* ZrO$_{2}$ in the polar orthorhombic Pca2_1 structure with Al replacing 3.12% and Gd replacing 3.12% of the cations, charge-balanced by vacancies on 1.56% of the O sites, stress-free, one quasi-random Zr30AlGdO63 cell, uniform polarization reversal with oxygen crossing the cation planes, through Pbcm: LDA (remark: the same calculation in r2SCAN+rVV10 missed its lab check; real films switch at far lower fields) intrinsic coercive field from the maximum slope of the switching path, forward 12.9 MV/cm, ideal coercive field from the steepest point of the switching energy profile, backward 12.8 MV/cm
* lithium niobium oxide (LiNbO$_{3}$) (R3c, #161), (01$\bar{1}$2)-oriented surface, LiNbO3-type structure, 18.7 Å slab, relaxed in the 1×1 cell, cut between atomic planes 0.98 Å apart, with Li outermost on one side and O on the other, on the side cut with Li outermost, for the O atom 0.14 Å below the outermost atom: r²SCAN (remark: may depend on the slab's thickness) out-of-plane displacement Δz from the bulk site (positive outward) 0.04 Å, in-plane displacement from the bulk position 0.05 Å, net Bader charge -1.25 e, minimum O-Nb distance 1.824 Å
* yttrium iridium germanide (Y$_{2}$Ir$_{3}$Ge$_{5}$) (Ibam, #72), r2SCAN structure, axes c < a < b: r²SCAN areal ballistic conductance for transport normal to the (001) plane 0.247 ×10¹⁵ S/m², areal ballistic conductance for transport normal to the (100) plane 0.226 ×10¹⁵ S/m², areal ballistic conductance for transport normal to the (010) plane 0.250 ×10¹⁵ S/m², areal ballistic conductance for transport normal to the (110) plane 0.249 ×10¹⁵ S/m², areal ballistic conductance for transport normal to the (101) plane 0.243 ×10¹⁵ S/m², areal ballistic conductance for transport normal to the (011) plane 0.251 ×10¹⁵ S/m²
* Si (Fd-3m), in tension along [110], other stresses relaxed: r²SCAN shortest Si–Si bond length at peak stress among bonds present in the unstrained crystal 2.34 Å, longest Si–Si bond length at peak stress (bonds as defined in the unstrained crystal) 2.60 Å